First-principles data

We ran r2SCAN on amorphous Ge42S40Se18 (remark: a learned potential made the glass) and found that its static k value is 13.6. We ran r2SCAN with HSE06's shift on melt-quenched amorphous Ge17Sb30Te34Se19 (remark: a learned potential made the glass; this method failed a lab check: Tauc gap, between like materials) and found that its theoretical Tauc-plot optical bandgap is 0.688 eV. When melt-quenched amorphous (SiO2)0.851(Al2O3)0.149 is calculated with HSE06 (remark: a learned potential made the glass), the theoretical band gap E_g including band-tail states is 5.90 eV. When amorphous Si53B27Ti20 oxide is calculated with r2SCAN (remark: a learned potential made the glass), the static k value is 5.14. When amorphous Si62B21Al17 oxide is calculated with r2SCAN (remark: a learned potential made the glass), the static k value is 4.23. When melt-quenched amorphous Si73H27 (at.%, 2.068 g/cm3) is calculated with r2SCAN (remark: a learned potential made the glass), the static k value is 12.6. We ran r2SCAN with HSE06's shift on melt-quenched amorphous (SnO2)0.489(MgO)0.298(ZnO)0.149(In2O3)0.064 (remark: a learned potential made the glass) and found that its refractive index at 633 nm is 1.983. When a-Ni69Co25P6 is calculated with r2SCAN (remark: a learned potential made the glass), the material density is 8.725 g/cc, the mean coordination number ⟨r⟩ is 12.1, the avg. bond length is 2.468 angstrom and the formation energy relative to the pure elements is 0.0412 eV per atom. We ran r2SCAN with HSE06's shift on melt-quenched amorphous Si13Te37Se50 (remark: a learned potential made the glass; this method failed a lab check: Tauc gap, between like materials) and found that its theoretical Tauc-plot optical bandgap is 0.919 eV. When melt-quenched amorphous (SnO2)0.639(In2O3)0.197(Ga2O3)0.163 is calculated with r2SCAN with HSE06's shift (remark: a learned potential made the glass), the refractive index at 633 nm is 2.057. When amorphous Ta49Al37Hf14 oxide is calculated with r2SCAN with HSE06's shift (remark: a learned potential made the glass), the theoretical Tauc-plot optical bandgap is 4.75 eV and the refractive index at 633 nm is 1.989. When a-Co67Ta19Ni14 is calculated with r2SCAN (remark: a learned potential made the glass), the material density is 11.21 g/cc, the mean coordination number ⟨r⟩ is 12.4, the avg. bond length is 2.585 angstrom and the formation energy relative to the pure elements is 0.0421 eV per atom. We ran r2SCAN on amorphous Zr66Hf34 oxynitride with 40% N (remark: a learned potential made the glass) and found that its static k value is 26.6. When melt-quenched amorphous Si0.56Al0.44O1.362N0.279 is calculated with r2SCAN (remark: a learned potential made the glass), the static k value is 6.17. When melt-quenched amorphous (TiO2)0.702(WO3)0.234(Nb2O5)0.064 is calculated with r2SCAN+rVV10 (remark: a learned potential made the glass), the material density is 4.709 g/cc, the Young's modulus E is 85.8 GPa, the average cation coordination number is 5.45, the avg. bond length is 1.917 angstrom and the formation energy relative to the pure elements is -2.94 eV per atom. When melt-quenched amorphous Ge19Si22As7Se52 is calculated with r2SCAN+rVV10 (remark: a learned potential made the glass), the material density is 3.881 g/cc, the Young's modulus E is 21.5 GPa, the mean coordination number ⟨r⟩ is 2.88, the avg. bond length is 2.383 angstrom and the formation energy relative to the pure elements is -0.233 eV per atom.